Simulation summary

We ran HSE06 on NaZn(SO4)F (C2/c) and found that its computed E_g^dir is 6.74 eV and its computed energy gap including spin-orbit interaction is 6.66 eV.

We ran r²SCAN on Ca2IrAu3Ga4 (P-4m2) and found that its modulus of elasticity in shear is 35.0 GPa, its Young's modulus of elasticity is 94.0 GPa, its Poisson's ratio is 0.34, its ρ is 9.81 g cm⁻³, its bulk modulus −V(∂P/∂V) is 99.0 GPa and its universal anisotropy index A^U is 0.48.

When K3NiO2 (P42/mnm) is calculated with HSE06, the maximum absolute local magnetic moment on Ni (atomic-sphere integration) is 0.90 μB.

We ran r²SCAN on YMg12 (I4/mmm) (remark: metallic, and in good metals electrons carry most of the heat) and found that its ratio of bulk modulus to shear modulus is 1.31, its longitudinal wave velocity is 6.34 km s⁻¹, its transverse acoustic velocity is 3.90 km s⁻¹, its Debye velocity is 4.31 km s⁻¹, its θ_D is 447 K and its minimum lattice thermal conductivity is 0.96 W m⁻¹ K⁻¹.

When SrZnNiF6 (P-31c) is calculated with r²SCAN+U, the stiffness matrix element C11 is 119 GPa, the stiffness matrix element C12 is 66.6 GPa, the stiffness matrix element C13 is 60.5 GPa, the stiffness matrix element C33 is 88.9 GPa, the stiffness matrix element C44 is 39.5 GPa and the stiffness matrix element C15 is 13.1 GPa.

When VRuIr2 (Ama2) is calculated with r²SCAN (remark: metallic, and in good metals electrons carry most of the heat), the ratio of bulk modulus to shear modulus is 1.79, the longitudinal wave velocity is 5.97 km s⁻¹, the transverse acoustic velocity is 3.38 km s⁻¹, the Debye velocity is 3.75 km s⁻¹, the θ_D is 468 K and the minimum lattice thermal conductivity is 1.2 W m⁻¹ K⁻¹.

We ran r²SCAN+rVV10 on C12H10Br2CdN4S4 (P21212) and found that its average QTAIM atomic volume of Cd is 20.0 Å3, its average QTAIM atomic volume of C is 10.4 Å3, its average QTAIM atomic volume of N is 16.7 Å3, its average QTAIM atomic volume of H is 4.8 Å3, its average QTAIM atomic volume of S is 26.1 Å3 and its average QTAIM atomic volume of Br is 39.6 Å3.

We ran r²SCAN on Rh2AlSi (Cmcm) and found that its Rh 4d partial density of states at the Fermi level per eV per Rh atom is 0.38, its Al 3p partial density of states at the Fermi level per eV per Al atom is 0.15 and its Si 3p partial density of states at the Fermi level per eV per Si atom is 0.18.

When double perovskite La2ZnIrO6 is calculated with r²SCAN, the magnetisation μ_0M is 0.092 T.

When MgBe2Se3 (Cc) is calculated with r²SCAN shifted to the HSE06 gap, the n at 589 nm along the indicatrix axis 15° from the crystallographic c axis is 2.35, the n_b(589 nm) is 2.35 and the refractive index at 589 nm for light polarized at 33° to a is 2.36.

When Y3ScPd12 (P4/mmm) is calculated with r²SCAN, the plasma frequency is 4.44 eV, the root-mean-square Fermi velocity is 5.69 ×10⁵ m/s and the product of electrical resistivity ρ and carrier mean free path λ is 16.4 ×10⁻¹⁶ Ω m².

When Zr5CBi3 (P63/mcm) is calculated with r²SCAN, the modulus of elasticity in shear is 48.1 GPa, the Young's modulus of elasticity is 125 GPa, the Poisson's ratio is 0.30, the ρ is 9.53 g cm⁻³, the bulk modulus −V(∂P/∂V) is 105 GPa and the universal anisotropy index A^U is 0.12.